DFT results

| crystal | system | functional | remark | result |
|---|---|---|---|---|
| low-density a-InGaZnO4 (ρ = 5.53 g/cm³) | Ga atom (bonded to 4 O at 1.80 to 1.89 Å) (the lower in coupling of 2 such), quenched structure 5, no defects | DFT-r2SCAN | such values missed their lab check; a learned potential made the glass | quadrupole coupling C_Q of ⁷¹Ga 20.8 MHz; field-gradient asymmetry η 0.22 |
| amorphous mixed oxide of indium, gallium and zinc in the atomic proportions 4:1:1 | Ga atom (bonded to 5 O at 1.88 to 2.03 Å), quenched structure 4, no defects | r²SCAN with semicore states | such values missed their lab check; a learned potential made the glass; the sign means little, as η is near 1 | quadrupole coupling C_Q of ⁷¹Ga -20.1 MHz |
| amorphous mixed oxide of indium, gallium and zinc in the atomic proportions 4:2:3 | Ga atom (bonded to 4 O at 1.82 to 1.88 Å), quenched structure 2, no defects | DFT-r2SCAN | such values missed their lab check; a learned potential made the glass | quadrupole coupling C_Q of ⁷¹Ga 21.2 MHz; field-gradient asymmetry η 0.57 |
| amorphous In-Ga-Zn oxide (In:Ga:Zn = 1:4:1) | Ga atom (bonded to 4 O at 1.83 to 1.96 Å), defect-free, quenched sample 2 | HSE06 on r²SCAN geometries | such values missed their lab check; a learned potential made the glass | quadrupole coupling C_Q of ⁷¹Ga 23.3 MHz |